Q: What does r²SCAN give for a (110)-oriented surface of CsCl-type CuPd?
A: The ΔE_ads(H2O) at the r²SCAN level is -0.38 eV, the ΔE_ads(NH3) at the r²SCAN level is -0.76 eV and the ΔE_ad(H2O) − ΔE_ad(NH3) from DFT with r²SCAN is 0.387 eV.

Task: estimate the r²SCAN result for a (110)-oriented surface of cubic CuRhZr2 (space group Fm-3m) (slab: large).
Answer: ΔE_ads(H2O) at the r²SCAN level -0.95 eV, ΔE_ads(NH3) at the r²SCAN level -1.16 eV and ΔE_ad(H2O) − ΔE_ad(NH3) from DFT with r²SCAN 0.208 eV

Q: What does r²SCAN give for a (110)-oriented surface of cubic AgTlY2 (space group Fm-3m)?
A: The ΔE_ads(H2O) at the r²SCAN level is -1.14 eV, the ΔE_ads(NH3) at the r²SCAN level is -1.13 eV and the ΔE_ad(H2O) − ΔE_ad(NH3) from DFT with r²SCAN is -0.014 eV.

Task: estimate the r²SCAN result for the (010) surface of Ag8GaAl2 (space group C2/m) (slab: large).
Answer: ΔE_ads(H2O) at the r²SCAN level -0.33 eV, ΔE_ads(NH3) at the r²SCAN level -0.63 eV and ΔE_ad(H2O) − ΔE_ad(NH3) from DFT with r²SCAN 0.298 eV

Task: estimate the r²SCAN result for a (021)-oriented surface of orthorhombic Co3CuDy3 (space group Cmcm).
Answer: ΔE_ads(H2O) at the r²SCAN level -1.04 eV, ΔE_ads(NH3) at the r²SCAN level -0.98 eV and ΔE_ad(H2O) − ΔE_ad(NH3) from DFT with r²SCAN -0.054 eV

Q: What does r²SCAN give for a (101)-oriented surface of orthorhombic CaCuIr (space group Imma)?
A: The ΔE_ads(H2O) at the r²SCAN level is -0.93 eV, the ΔE_ads(NH3) at the r²SCAN level is -0.82 eV and the ΔE_ad(H2O) − ΔE_ad(NH3) from DFT with r²SCAN is -0.104 eV.

Q: What does r²SCAN give for a (001)-oriented surface of triclinic Ag4Al2Zn3 (space group P-1)?
A: The ΔE_ads(H2O) at the r²SCAN level is -0.37 eV, the ΔE_ads(NH3) at the r²SCAN level is -0.67 eV and the ΔE_ad(H2O) − ΔE_ad(NH3) from DFT with r²SCAN is 0.307 eV.

Task: estimate the r²SCAN result for the (110) surface of Y12Ni6Cd (space group Im-3).
Answer: ΔE_ads(H2O) at the r²SCAN level -1.04 eV, ΔE_ads(NH3) at the r²SCAN level -0.98 eV and ΔE_ad(H2O) − ΔE_ad(NH3) from DFT with r²SCAN -0.061 eV

Q: What does r²SCAN give for a (131)-oriented surface of orthorhombic Ir2LaP (space group Cmcm) (slab: large)?
A: The ΔE_ads(H2O) at the r²SCAN level is -0.86 eV, the ΔE_ads(NH3) at the r²SCAN level is -0.92 eV and the ΔE_ad(H2O) − ΔE_ad(NH3) from DFT with r²SCAN is 0.062 eV.